DFT-r2SCAN run on IrRhCoCu intermetallic (P3m1, #156) finished: magnetic moment = 0.80 μB/atom
DFT-PBEsol run on NbMo3Co4Si4 (niobium molybdenum cobalt silicide) (Pm, #6) finished: volume = 12.4 Å³/atom
DFT-r2SCAN run on Ca2Pd3 intermetallic (P4/mbm, #127), (100)-oriented surface, slab thickness = 7.0 Å finished: density of states within about 0.2 eV of the Fermi level = 0.355 states/eV per atom
DFT-PBEsol run on GaAlNP (P-4m2, #115), oxygen-for-nitrogen substitution (O_N), 1 out of 8 finished: substitution energy = -1.94 eV
DFT-HSE06 run on RaPo (Fm-3m), La substituting for Ra, 1 in 16 finished: calculated widest gap near the Fermi level = 2.078 eV, calculated gap between filled and empty levels = 0.000 eV
DFT-PBEsol run on CdIn2SnO6 (cadmium indium tin oxide) (R3, #146), silicon-for-indium substitution (Si_In) (site 1 of 2), 1 out of 6 finished: substitution energy = -1.45 eV
AM05 run on Pt2FeNi2Si2 (C2/m) finished: density of states within about 0.4 eV of the Fermi level = 0.760 states/eV per atom, spin polarisation near the Fermi level = -39.16 %, largest spin moment on one atom = 2.227 μB
r2SCAN+SOC run on TaMo3C2N2 (P-6m2, #187), phosphorus-for-carbon substitution (P_C), 1 out of 8 finished: density of states within about 0.4 eV of the Fermi level = 0.243 states/eV per atom
DFT-HSE06 run on CuAl7 intermetallic (P1, #1), neutral aluminum-site vacancy (V_Al) (next to 8 Al and 4 Cu), supercell of 32 atoms, under aluminum-rich conditions (remark: doubtful: it includes the strain energy of another functional's geometry) finished: formation energy = 0.54 eV
WC run on HfTa2Nb2 intermetallic (R-3m, #166), (10-11)-oriented surface, slab thickness = 11.7 Å finished: density of states within about 0.2 eV of the Fermi level = 1.476 states/eV per atom
r2SCAN+D3(BJ)-ATM run on Ca2VO3 (calcium vanadium oxide) (C2/m, #12), neutral calcium-site vacancy (v_Ca), pure-element reservoirs, 48-atom supercell finished: formation energy = 3.40 eV
DFT-HSE06 run on CaSnO3 (R-3), Cu substituting for Ca, 1 in 8 finished: calculated gap between filled and empty levels = 2.813 eV, net spin moment of the cell = 1 μB, largest spin moment on one atom = 0.801 μB
DFT-PBEsol run on Fe2Co intermetallic (P-3m1, #164), nickel-for-cobalt substitution (Ni_Co), 1 out of 9 finished: lattice constant a = 3.959 Å, lattice constant c = 2.440 Å, mean distance from the doped site to its 8 nearest neighbours = 2.440 Å, change in volume per atom = -0.015 %
r2SCAN+rVV10 run on Hf2TiV2S10 (hafnium titanium vanadium sulfide) (P-3m1, #164), bismuth-for-vanadium substitution (Bi_V), 1 out of 6 finished: net spin moment of the cell = 4.003 μB
DFT-r2SCAN run on Fe5Si (iron silicide) (P-3m1, #164), (11-20)-oriented surface, slab thickness = 5.9 Å (remark: doubtful: it includes the strain energy of another functional's geometry) finished: surface energy = 2.26 J/m2
DFT-PBEsol run on TiMo3 (P21/m), (010) surface, 8.8 Å film finished: work function = 4.56 eV
HSEsol run on RhCu4Zn5 intermetallic (P4/mmm, #123), (101)-oriented surface, slab thickness = 8.7 Å finished: calculated band gap = 0.00 eV
DFT-r2SCAN run on MgYCu4 intermetallic (F-43m, #216), platinum-for-copper substitution (Pt_Cu), 1 out of 16 finished: lattice constant a = 7.190 Å, mean distance from the doped site to its 6 nearest neighbours = 2.605 Å, change in volume per atom = 0.875 %
PET-OMat-S (machine-learned potential) run on CuTaVO6 (copper tantalum vanadium oxide) (P1, #1) (remark: not the ground state) finished: bulk modulus = 105 GPa
DFT (LDA) run on ZrS3 (zirconium sulfide) (P21/m, #11), silver-for-zirconium substitution (Ag_Zr), Ag doping level: 12.5% (remark: doubtful: the moment doesn't fit the electron count, so bands are partly filled on this k-mesh) finished: net spin moment of the cell = 0.774 μB, largest spin moment on one atom = 0.127 μB
r2SCAN+SOC run on TiNi2Cu (Pmmn), Zr substituting for Ti, 1 in 8 finished: density of states within about 0.4 eV of the Fermi level = 0.528 states/eV per atom
r2SCAN+D3(BJ) run on TaNbAgS4 (tantalum niobium silver sulfide) (P3m1, #156), 2D slab, 1-layer finished: calculated band gap = 0.00 eV
DFT-HSE06 run on Mg2Sc2Au3Zn intermetallic (P-4m2, #115), lead-for-magnesium substitution (Pb_Mg), 1 out of 8 (remark: doubtful: it includes the strain energy of another functional's geometry) finished: substitution energy = 0.76 eV
DFT-r2SCAN run on La2RhSi3 (lanthanum rhodium silicide) (P6/mmm, #191), neutral antisite silicon on the rhodium sublattice (Si_Rh), pure-element reservoirs, 24-atom supercell finished: formation energy = 1.55 eV
DFT-r2SCAN run on wolframite InNbO4, bismuth-for-niobium substitution (Bi_Nb), 1 out of 4 finished: substitution energy = 7.32 eV
r2SCAN+rVV10 run on (110)-oriented Ga2GeTe surface (I-42d, #122), slab thickness = 8.4 Å finished: electron affinity = 4.02 eV
DFT-PBEsol run on MoCr4Pt intermetallic (F-43m, #216), neutral antisite molybdenum on the platinum sublattice (Mo_Pt), 24-atom supercell finished: density of states within about 0.4 eV of the Fermi level = 0.996 states/eV per atom
optPBE-vdW run on ZnSnO3 (R3m), sheet, 1 layer (remark: doubtful) finished: work function = 5.68 eV
DFT-HSE06 run on YSc5InN7 (yttrium scandium indium nitride) (R3m, #160), manganese-for-scandium substitution (Mn_Sc) (site 2 of 5), 1 out of 15 (remark: doubtful: it includes the strain energy of another functional's geometry) finished: substitution energy = 4.20 eV
WC run on GeAs2, neutral As vacancy (site 4 of 4) in a sheet, 48-atom cell finished: calculated gap between filled and empty levels = 0.199 eV
DFT-r2SCAN run on pyrite-type SnO2, arsenic-for-oxygen substitution (As_O), 1 out of 16 finished: substitution energy = 7.16 eV
DFT-HSE06 run on Li3CuCl4 (lithium copper chloride) (R3m, #160), (11-20)-oriented surface, slab thickness = 9.5 Å finished: surface energy = 0.19 J/m2